First-principles data

Task: estimate the GFN1-xTB (tight binding) result for W3MoS8 (Imm2) (-1% uniaxial deformation along [100]).
Answer: directionally averaged hole effective mass (harmonic mean) 1.023 m_0

In the lab, Sb (R-3m) shows a Debye temperature of 200 K (rhombohedral, 298 K, calorimetric).
Task: estimate the PET-MAD-S 1.6 (machine-learned potential) result for rhombohedral antimony.
Answer: Debye temperature derived from elastic moduli 192.1 K

Task: estimate the PBE+D3(BJ) result for Al4Te2SeS (P3m1) (at 1 GPa).
Answer: V/N 25.7 Å³/atom

Task: estimate the DFT (LDA) result for Ta4NbV3C4 (Pm) (remark: doubtful: it includes the strain energy of another functional's geometry).
Answer: E_form -0.54 eV per atom

As measured, unstrained Mo3InTe3 (P63/m) has a band gap of 0 eV (a metal, no gap).
Q: What does DFT-HSE06 give for Mo3InTe3 (P6_3/m) (biaxial ε∥ = +3%, (0001) plane)?
A: The calculated Eg is 0.00 eV.

Task: estimate the DFT-PBE result for TiMoN2 (P3m1).
Answer: N(E) within ~0.2 eV of EF 0.440 states/eV per atom and average Fermi velocity 2.427 10⁵ m/s

Task: estimate the DFT (LDA) result for HfNi12Ga3 (P4/mmm) (biaxial ε∥ = +1%, (001) plane) (remark: doubtful).
Answer: N(E) within ~0.4 eV of EF 0.763 states/eV per atom

Q: What does r²SCAN+D3(BJ) give for Na3V6N11 (P4bm) (-3% uniaxial deformation along [100])?
A: The V/N is 13.4 Å³/atom.